Calculated properties

With r²SCAN, we obtain for URu2Si2 (space group #139) (remark: not the ground state) a reflectance at 589 nm of 47.93 %, a refractive index at 589 nm of 3.662, an extinction coefficient at 589 nm of 2.529, a refractive index at 193 nm of 2.040 and an extinction coefficient at 193 nm of 1.834.
With PBEsol, we obtain for Hf6PtAl2 (space group #189) (-0.8% [1-100] uniaxial strain) a reflectance at 589 nm of 53.43 %, a refractive index at 589 nm of 3.984, an extinction coefficient at 589 nm of 3.063, a refractive index at 193 nm of 1.547 and an extinction coefficient at 193 nm of 2.048.
Calculations on PbRhO3 (space group P63/mmc) with TPSS yield a reflectance at 589 nm of 24.14 %, a refractive index at 589 nm of 2.666, an extinction coefficient at 589 nm of 0.786, a refractive index at 193 nm of 1.442 and an extinction coefficient at 193 nm of 2.208.
With PBEsol, we obtain for TiCo2NiSi5 (space group #156) a reflectance at 589 nm of 48.47 %, a refractive index at 589 nm of 4.226, an extinction coefficient at 589 nm of 2.343, a refractive index at 193 nm of 1.665 and an extinction coefficient at 193 nm of 2.748.
With mTASK, we obtain for La2Ag3AlSn4 (space group #115) a reflectance at 589 nm of 52.35 %, a refractive index at 589 nm of 3.490, an extinction coefficient at 589 nm of 3.023, a refractive index at 193 nm of 1.100 and an extinction coefficient at 193 nm of 1.966.
With PBEsol, we obtain for PdTe2 (space group #205) (at a pressure of 4 GPa) a reflectance at 589 nm of 61.95 %, a refractive index at 589 nm of 2.873, an extinction coefficient at 589 nm of 3.899 and an extinction coefficient at 193 nm of 1.883.
Calculations on HfSn2 (space group #63) ([001], [010] shear strain component = +4.5%) with PBEsol yield a reflectance at 589 nm of 58.63 %, a refractive index at 589 nm of 4.025, an extinction coefficient at 589 nm of 3.697, a refractive index at 193 nm of 0.886 and an extinction coefficient at 193 nm of 2.818.
With PBEsol, we obtain for Rb2HgF6 (space group #225) a reflectance at 589 nm of 4.806 %, a refractive index at 589 nm of 1.387, a refractive index at 193 nm of 1.626 and an extinction coefficient at 193 nm of 0.198.
Calculations on NbSn2S3Se3 (space group #146) with TM yield a reflectance at 589 nm of 30.08 %, a refractive index at 589 nm of 2.922, an extinction coefficient at 589 nm of 1.155, a refractive index at 193 nm of 1.920 and an extinction coefficient at 193 nm of 2.227.
With PBEsol, we obtain for Hf6CrSn2 (space group #189) (under biaxial strain of +2.4% in the (10-10) plane) a reflectance at 589 nm of 51.47 %, a refractive index at 589 nm of 3.475, an extinction coefficient at 589 nm of 2.935, a refractive index at 193 nm of 1.745 and an extinction coefficient at 193 nm of 2.303.
With PBEsol, we obtain for Ag5GaAs (space group P4/mmm) a reflectance at 589 nm of 61.77 %, a refractive index at 589 nm of 1.772 and an extinction coefficient at 589 nm of 3.295.
With HSE06+BSE, we obtain for Fr3CsBrCl3 (space group #38) a reflectance at 589 nm of 7.430 % and a refractive index at 589 nm of 1.749.
With mTASK, we obtain for WMo2O8 (space group #164) a reflectance at 589 nm of 26.63 %, a refractive index at 589 nm of 1.240, an extinction coefficient at 589 nm of 1.320, a refractive index at 193 nm of 1.529 and an extinction coefficient at 193 nm of 0.926.
With r²SCAN, we obtain for MgHg3S2Se2 (space group #160) (under biaxial strain of -2% in the (0001) plane) a reflectance at 589 nm of 24.55 %, a refractive index at 589 nm of 2.869, an extinction coefficient at 589 nm of 0.491, a refractive index at 193 nm of 2.431 and an extinction coefficient at 193 nm of 1.577.
With PBEsol, we obtain for C49 ZrSi2 (uniaxial [100] strain of +2.25%, laterally clamped) a reflectance at 589 nm of 54.77 %, a refractive index at 589 nm of 4.429, an extinction coefficient at 589 nm of 3.114, a refractive index at 193 nm of 1.464 and an extinction coefficient at 193 nm of 3.005. In the lab, unstrained ZrSi2 (Cmcm) shows a refractive index of 3.544.
With r²SCAN, we obtain for Ti2TaAl3 (space group #65) (-1.2% [100] uniaxial strain) a reflectance at 589 nm of 50.34 %, a refractive index at 589 nm of 2.924, an extinction coefficient at 589 nm of 2.856, a refractive index at 193 nm of 2.170 and an extinction coefficient at 193 nm of 2.461.
With r²SCAN, we obtain for FeTi2Si2 (space group #12) (-3% (001) biaxial strain, out-of-plane dimension fixed) a reflectance at 589 nm of 54.03 %, a refractive index at 589 nm of 3.400, an extinction coefficient at 589 nm of 3.198, a refractive index at 193 nm of 2.049 and an extinction coefficient at 193 nm of 2.047.
Calculations on Ag2ZnSnSeTe3 (space group #8) with v2-sregTM yield a reflectance at 589 nm of 27.70 %, a refractive index at 589 nm of 3.064, an extinction coefficient at 589 nm of 0.659, a refractive index at 193 nm of 1.453 and an extinction coefficient at 193 nm of 2.137.
With r²SCAN, we obtain for ScNiAl2 (space group Cmcm) a reflectance at 589 nm of 54.36 %, a refractive index at 589 nm of 2.908, an extinction coefficient at 589 nm of 3.196, a refractive index at 193 nm of 1.334 and an extinction coefficient at 193 nm of 2.405.
Calculations on AlGaB4 (space group #71) with PBEsol yield a reflectance at 589 nm of 79.95 %, a refractive index at 589 nm of 1.318, an extinction coefficient at 589 nm of 4.574, a refractive index at 193 nm of 2.353 and an extinction coefficient at 193 nm of 3.024.
With PBEsol, we obtain for RuAg3Co2 (space group #156) (in the RuNi3Co2 lattice) a reflectance at 589 nm of 75.53 %, a refractive index at 589 nm of 2.349, an extinction coefficient at 589 nm of 5.213, a refractive index at 193 nm of 1.057 and an extinction coefficient at 193 nm of 1.804.
Calculations on Ag3CuBr8 (space group #166) (at a pressure of 4 GPa) with OFR2 yield a reflectance at 589 nm of 29.83 %, a refractive index at 589 nm of 1.276, an extinction coefficient at 589 nm of 1.447, a refractive index at 193 nm of 2.434 and an extinction coefficient at 193 nm of 0.805.
With SCAN+rVV10, we obtain for InAl2GaAs2Bi2 (space group #8) a reflectance at 589 nm of 42.37 %, a refractive index at 589 nm of 4.338, an extinction coefficient at 589 nm of 1.271, a refractive index at 193 nm of 0.982 and an extinction coefficient at 193 nm of 2.365.
With BEEF-vdW, we obtain for Sn3S2SeTe3 (space group #146) a reflectance at 589 nm of 26.04 %, a refractive index at 589 nm of 2.752, an extinction coefficient at 589 nm of 0.897, a refractive index at 193 nm of 0.902 and an extinction coefficient at 193 nm of 2.124.